First-principles data

formula, case, theory, remark, log10 of the uptake rate on W(110) over that on AlN (150 °C), log10 of the uptake rate on W(110) over that on AlN (250 °C), log10 of the uptake rate on W(110) over that on AlN (350 °C)
"bare W(110) vs. AlN(0001) with every outermost Al atom capped, NH₂:NH₃ = 3:1", "initial uptake of tetrakis(dimethylamido)hafnium after the inhibitor 3-hexyne (100 Pa; a layer with a one-molecule gap in each cell wherever it stays), precursor at 10 Pa", transition-state theory on optB88-vdW//r2SCAN+rVV10 (no better than guessing on published processes), "r2SCAN+rVV10 missed its lab check on sticking probabilities; first steps on ideal surfaces, not a film's selectivity; this approach missed its lab check on selectivity; uptake on W(110) is rough", -0.7, -1.1, -1.3